Simulation summary

crystal & space group & system & functional & remark & formation energy [eV] \\
\hline
GaAlSSe$_{2}$ & Cc & neutral V$_{Al}$, 30-atom cell, from the pure elements & MS1 & doubtful: it includes the strain energy of another functional's geometry & 4.8 \\
ScAsSe & I4/mmm & neutral V$_{As}$, 30-atom cell, from the pure elements & r²SCAN & doubtful & 0.6 \\
GaAl$_{3}$As$_{3}$Sb & Pmm2 & neutral As$_{Ga}$, 32-atom cell, from the pure elements & r²SCAN & - & 2.2 \\
MnHfF$_{6}$ & Fm-3m & neutral V$_{Hf}$, 32-atom cell, from the pure elements & PBEsol & - & 11.4 \\
Cs$_{2}$IrPdO$_{6}$ & P-3m1 & neutral V$_{Cs}$, 30-atom cell, from the pure elements & PET-OMat-S (machine-learned potential) & not the ground state & 4.0 \\
Nb$_{3}$AlC$_{2}$N$_{2}$ & P3m1 & neutral Al$_{Nb}$ (next to 1 C and 3 N), 32-atom cell, from the pure elements & PBEsol & - & -0.6 \\
HgGa4As4S & Cm & neutral As vacancy (site 4 of 4), 30-atom cell, from the pure elements & PET-OMat-S (machine-learned potential) & - & 2.9 \\
Heusler Ni$_{2}$CuSb & - & neutral Cu$_{Ni}$, 32-atom cell, from the pure elements & r²SCAN+rVV10 & - & 0.6 \\
Mg$_{3}$Pt$_{12}$Ge & P4/mmm & neutral V$_{Pt}$ (site 3 of 5), 32-atom cell, from the pure elements & HSE06 & doubtful: it includes the strain energy of another functional's geometry & 1.9 \\
ScNi$_{4}$Cu & F-43m & neutral Sc$_{Cu}$, 24-atom cell, from the pure elements & LDA & doubtful: it includes the strain energy of another functional's geometry & -2.0 \\
BaSrMgPd & R3m & neutral Pd$_{Sr}$, 28-atom cell, from the pure elements & PET-MAD-S 1.6 (machine-learned potential) & - & 0.6 \\
Cd2Hg3S3Se2 & Imm2 & neutral Hg vacancy (site 3 of 3), 30-atom cell, from the pure elements & r²SCAN & - & 2.7 \\